{"formula": "aluminum phosphide", "sg": "#216", "case": "interstitial Frank partial, 1/3⟨111⟩ partial dislocation, line along ⟨110⟩, fault in the (111) plane, core configuration of lowest energy found, periodic dipoles with 19 Å between cores", "xc": "dielectric-dependent r2SCAN hybrid on r2SCAN geometries", "remark": "not checked against measurements", "total energy per unit length of dislocation line, E_core + E_el + E_SF, Al/P core average [eV/Å]": 1.242}
{"formula": "reaction NH2* + NH* → NH3* + N* on Hf/N-terminated HfN(100)", "xc": "optB88-vdW//rev-vdW-DF2", "remark": "the same calculation in rev-vdW-DF2 missed its lab check; the program warned about an electronic state; the top lies below the separated reactants or products", "barrier height from the separately adsorbed reactants [eV]": 1.20}
{"formula": "InGaZnO4 (amorphous, quench rate = 270 K/ps)", "case": "Zn atom (bonded to 4 O at 1.86 to 2.04 Å), pristine, quenched model 4", "xc": "r2SCAN", "remark": "such values missed their lab check; a learned potential made the glass", "zinc-67 quadrupolar coupling C_Q [MHz]": -23.7, "electric-field-gradient (EFG) asymmetry η": 0.89}
{"formula": "monoclinic hafnium oxide", "case": "As_i migration, path: the lowest for long-range travel within one plane, charge -1", "xc": "r2SCAN", "remark": "a rival form or path lies close; not checked against measurements", "migration barrier at a hydrostatic volumetric strain of -1.5% [eV]": 2.082, "migration barrier at a hydrostatic volumetric strain of +1.5% [eV]": 1.455, "migration barrier E_m (ε_biaxial = +2%, (001) plane) [eV]": 1.677, "activation energy for migration with uniaxial stress along [100] giving -1% strain [eV]": 1.904, "activation energy for migration with uniaxial stress along [100] giving +1% strain [eV]": 1.661}
{"formula": "one Ru atom filling a monovacancy 4.6 Å beneath the Nb(110) surface", "xc": "rev-vdW-DF2", "signed vertical distance of Ru above the clean slab's top atoms [Å]": -4.62, "off-center displacement of Ru [Å]": 0.04, "minimum Ru–Nb interatomic distance [Å]": 2.77, "net Bader charge of Ru [e]": -1.25, "maximum host-atom displacement [Å]": 0.09}
{"formula": "(2×2)-O/Ru(0001) (0.25 ML, hcp hollow)", "case": "O atom (bonded to C, and to Ru of the surface; accepting an H bond from O) of intact adsorbed acetylacetone (enol), coverage 0.99 × 10¹⁴ cm⁻²", "xc": "r2SCAN+rVV10", "O–C bond length [Å]": 1.27, "O–Ru bond length to the surface [Å]": 2.17, "H···acceptor distance of the hydrogen bond accepted from O [Å]": 1.89, "Δz above the uppermost heavy atom of the adsorbate-free surface [Å]": 1.0}
{"formula": "the reaction Al(CH3)3Br* → Al(CH3)3* + Br* on W(110)", "xc": "harmonic transition-state theory on RPBE//rev-vdW-DF2", "remark": "no saddle, as the path falls straight to the products; further bonds break past the saddle", "common logarithm of the rate constant of the back reaction in s⁻¹ per site, at 300 °C and unit coverages": 11.8}
{"formula": "AlCl3 adsorbed on the clean La2O3(0001) surface of the hexagonal phase", "case": "molecularly adsorbed at 0.83 per nm²", "xc": "RPA@PBEsol//r2SCAN+rVV10", "remark": "not checked against measurements; counts from the monomer, though the vapour can be largely dimers", "E_ads (negative for stable adsorption) [eV]": -3.38}
{"formula": "gas-phase dissociative ionization e⁻ + TaF5(py) → TaF4(py) + F⁺ + 2 e⁻", "case": "py: pyridine", "xc": "PBE0-D3(BJ)//ωB97X-D3(BJ)", "remark": "not checked against measurements", "minimum energy thermochemically required for the reaction at 0 K [eV]": 23.58}
{"formula": "gas-phase electron-impact dissociative ionization GeClI3 + e⁻ → I⁺ + GeClI2 + 2e⁻", "xc": "CCSD(T)//ωB97X-D3(BJ)", "remark": "not checked against measurements", "minimum energy thermochemically required for the reaction at 0 K [eV]": 12.59}
{"formula": "gas-phase reaction Si(OtBu)4 + H2O → Si(OH)(OtBu)3 + tBuOH", "xc": "transition-state theory on PBE0-D3(BJ)", "remark": "not checked against measurements; the barrier from the reactants' complex may be much higher", "common logarithm of the pseudo-unimolecular rate constant in s⁻¹ at 200 °C with the co-reactant at 100 Pa": -11.8, "common logarithm of the pseudo-unimolecular rate constant in s⁻¹ at 300 °C with the co-reactant at 100 Pa": -9.3, "common logarithm of the pseudo-unimolecular rate constant in s⁻¹ at 400 °C with the co-reactant at 100 Pa": -7.6}
{"formula": "B4 zinc oxide", "case": "H_i-Mg_Zn complex, charge +1, Cs symmetry, local vibrational mode: the highest of 7 found about its light atoms, mainly a stretch of O-H", "xc": "RPBE at r2SCAN's lattice", "ν_harm [1/cm]": 3616}
{"formula": "third transition state in the aqueous cleavage of the Si-F bond of SiH2(SiH3)-F (a cluster model of silicon after a halogen's etch) by water", "case": "3 further explicit waters, in pure water, associative path; at this point: Si-F breaks and 2 H transfers", "xc": "ωB97M-V/SMD//B3LYP-D4", "Wiberg bond index of the Si–F bond to the leaving group": 0.29, "intrinsic atomic orbital partial charge on the central silicon atom [e]": 0.89, "partial charge on the leaving fluorine from intrinsic atomic orbital analysis [e]": -0.66}
{"formula": "near-interface Si dangling bond backed by three C, SiO2 on 4H-SiC(11-20)", "case": "0.8 Å into the 4H-SiC from interface 2, total charge 0, reaction: Si-H → bare Si + H in a nearby bond", "xc": "r2SCAN", "remark": "one path at one site in one model; the bonds that change differ from those named; an end point may not be fully relaxed; the path dips below its end; the same calculation in HSE06 missed its lab check", "reaction energy [eV]": 2.90}
{"formula": "4H-silicon carbide", "case": "O_i-B_C complex, 4H polytype, charge +1, Cs symmetry, local vibrational mode: the 2nd highest of 4, an asymmetric Si-B-Si stretch", "xc": "r2SCAN", "fractional contribution of the defect's boron atom to the kinetic energy of the mode": 0.75, "kinetic energy fraction of the mode localized on the larger contributor of the 2 Si neighbors at 1.89 Å from the defect B": 0.11, "squared amplitude of the normalised mass-weighted eigenvector on a Si atom 1.89 Å from the defect B, smaller of 2 such values": 0.11, "angle between the c axis and the displacement of the defect B atom [deg]": 90}
{"formula": "H2(a) → 2 H(a) over Mo(321) predosed with F to 10.8 atoms/nm²", "case": "A = 1.11 nm²", "xc": "optB88-vdW//rev-vdW-DF2", "remark": "not checked against measurements", "reaction energy E_rxn, non-interacting separate adsorbates [eV]": -0.31}
{"formula": "B-doped wurtzite Ga0.75Sc0.25N with B on 12.5% of cation sites", "case": "relaxed lattice parameters and positions (zero stress), one Ga30Sc12B6N48 SQS, no configurational averaging", "xc": "r2SCAN+rVV10", "remark": "not checked against measurements", "lattice constant a [Å]": 3.233, "cell parameter c [Å]": 5.014}
{"formula": "In-Ga-Zn oxide (amorphous, 2:2:1 metal atomic ratio)", "case": "O atom (bonded to 2 In and 1 Zn; 3.06 Å from the defect) at interstitial H (charge -1; as H on metal; nearest metals Zn at 1.6 Å, In at 2.3 Å, In at 2.6 Å, Ga at 3.4 Å and In at 3.6 Å)", "xc": "r2SCAN", "remark": "such values missed their lab check; a learned potential made the glass; usually not the lowest form at this charge", "C_Q(¹⁷O) [MHz]": 3.77, "electric-field-gradient (EFG) asymmetry η": 0.46}
{"formula": "zirconium nitride", "sg": "#225", "case": "cation-centered coherent twin boundary (CTB) on (111)", "xc": "PBEsol on r2SCAN geometries", "remark": "not checked against measurements", "fault energy per unit area [mJ/m²]": 119}
{"formula": "elementary step CH3CCHCCH3* → CH3CCHCCH2* + H* at the Al/Ni-terminated (110) surface of NiAl", "xc": "optB88-vdW//rev-vdW-DF2", "remark": "the same calculation in rev-vdW-DF2 missed its lab check", "reaction barrier measured from the adsorbed reactant [eV]": 0.54}
{"formula": "t-ZrO2:Ba (P42/nmc) with 3.12% Ba on the cation sublattice and 1.56% charge-compensating V_O on the O sublattice", "case": "0% biaxial strain relative to the polar phase's (001) plane, lowest-energy orientation for this phase, one Zr31BaO63 SQS cell", "xc": "HSE06 on r2SCAN+rVV10 geometries", "remark": "not checked against measurements", "energy of the highest filled state with respect to the polar Pca2_1 film's, with the anions as the alignment reference [eV]": -0.05, "anion-aligned conduction band edge, with the polar Pca21 film's conduction band edge as zero [eV]": 0.26}
{"formula": "Re single atom on suspended monolayer h-BN containing a four-atom vacancy cluster (B + 3 nearest neighbours)", "xc": "HSE06+rVV10 on r2SCAN+rVV10 geometries", "remark": "not checked against measurements; the path didn't fully converge; leaving the opening costs more; this method shows no barrier at that structure", "penetration barrier through the sheet from the landing site [eV]": -0.03}
{"formula": "TiN(001)/m-HfO2(010)/TiN(001) (+7.5 O/nm²)", "case": "added Si atom (bonded to 5 O at 1.71 to 1.78 Å; 3.4 Å into the monoclinic HfO2(010) from the electrode's outer plane) at Si on Hf's site (3.4 Å into the monoclinic HfO2(010) from the electrode's outer plane) in a stack", "xc": "r2SCAN ΔSCF", "remark": "atoms' shifts narrowly missed their lab check; one small model of the interface; the oxide's binding energies are probably too high", "Fermi-level-referenced Si 2p binding energy (calibrated with one measured line) [eV]": 102.95}
{"formula": "inward diffusion of H at the Rh(111) surface", "case": "1.8 H atoms/nm², from its most stable site up to 2.15 Å deep to that 2.15 to 4.3 Å deep, no tunneling", "xc": "r2SCAN+rVV10 + harmonic transition-state theory on rescaled rev-vdW-DF2 geometries and vibrations", "remark": "the slab may have a lower magnetic state", "base-10 logarithm of the rate constant in s⁻¹ at 200 °C": 5.9, "base-10 logarithm of the rate constant in s⁻¹ at 300 °C": 7.1, "base-10 logarithm of the rate constant in s⁻¹ at 400 °C": 8.0}
{"formula": "short-circuited NbN(111)/HfO2(001)/NbN(111) capacitor with a polar Pca2_1 film and N-terminated electrodes", "case": "8 cation planes thick, rock-salt NbN strained to fit the film, abrupt single-domain model, polarization counted from cubic fluorite, at the interface that the polarization points away from", "xc": "r2SCAN+rVV10", "remark": "not checked against measurements; an electrode reconstructed; the film reconstructed here", "distance along the interface normal from the film's last cations to the 1st electrode layer [Å]": 3.33, "buckling Δz of the first electrode plane [Å]": 2.47, "net Bader charge on the half of the electrode adjacent to the interface [e/nm²]": 2.09, "mean Bader charge on the outermost oxygen atoms of the film [e]": -1.31, "maximum vertical offset Δz of the film's O from its outermost cations (positive toward the electrode) [Å]": 1.49}
{"formula": "B2 RuGa", "sg": "Pm-3m", "case": "r2SCAN structure", "xc": "r2SCAN + spin-orbit coupling", "average Fermi velocity [×10⁵ m/s]": 6.80}
{"formula": "aqueous-phase ligand exchange [Cu(H2O)4]⁺ + C6H12NO4⁻ → [Cu(C6H12NO4)(H2O)] + 3 H2O", "case": "ligand, in any protonation state: bicinate", "xc": "LC-ωPBE-D3(BJ)/SMD//B3LYP-D4 with no outer waters", "remark": "the same calculation in ωB97M-V/SMD missed its lab check; the method's mean absolute error on like measurements is 8.8 log units", "decadic logarithm of the complexation constant at 25 °C": 12.5}
{"formula": "gaseous RhMe(CO)4⁻", "case": "doublet, anion of: tetracarbonyl(methyl)rhodium", "xc": "ωB97X-D3(BJ)", "remark": "the ion is at best metastable", "zero-point energy E_ZP [eV]": 1.787}
{"formula": "an isolated pair of neutral S and Rb atoms", "case": "lowest electronic state found, positive if the Rb end is positive", "xc": "scalar-relativistic r2SCAN", "μ at 1.8 Å separation [D]": 3.86, "μ at 2 Å separation [D]": 5.82, "μ at 2.2 Å separation [D]": 7.04, "μ at 2.4 Å separation [D]": 8.09}
{"formula": "bare W(110) surface relative to amorphous SiO2 with 4.1 OH nm⁻²", "case": "initial uptake of isopropoxodimethylaluminium after the inhibitor aniline (100 Pa; a layer with a one-molecule gap in each cell wherever it stays), precursor supplied at 10 Pa", "xc": "transition-state theory on rev-vdW-DF2//r2SCAN+rVV10 (no better than guessing on published processes)", "remark": "this method missed its lab check on sticking probabilities; first steps on ideal surfaces, not a film's selectivity; one patch of a glass that a learned potential made; the reference surface relaxed to a lower form; the slab has a lower form; this approach missed its lab check on selectivity; uptake on SiO2 may be too high; uptake on W(110) may be too high", "base-10 logarithm of the uptake rate on W(110) relative to SiO2 at 150 °C": 0.0, "base-10 logarithm of the uptake rate on W(110) relative to SiO2 at 250 °C": 0.0, "base-10 logarithm of the uptake rate on W(110) relative to SiO2 at 350 °C": 0.0}
{"formula": "free-standing (110) slab of polar orthorhombic (Pca21) ZrO2 with 8 cation layers", "case": "polar axis: c, surface substitution: O by NH, 1 per face, cell area: 37 Å²", "xc": "one-shot HSE06 on r2SCAN+rVV10 orbitals and geometries", "remark": "not checked against measurements; sensitive to the arrangement of H; the k-mesh can miss a band edge", "electron affinity from the bulk CBM, averaged over both surfaces [eV]": 1.16}
{"formula": "fluorinated bixbyite In2O3(111), with 3.4 F per nm²", "case": "ligand transfer F* + HCl → Cl* + HF, which hands Cl to a top In atom (originally bonded to 3 O and 3 F), 1.78 nm² cell", "xc": "RPBE//r2SCAN+rVV10", "remark": "not checked against measurements", "adsorption energy before reaction (negative if bound) [eV]": 0.10, "energy change of reaction, separated reactants to products after desorption [eV]": -0.18, "ΔE from separated reactants to adsorbed products, prior to desorption [eV]": -0.70, "desorption energy of the volatile product [eV]": 0.52}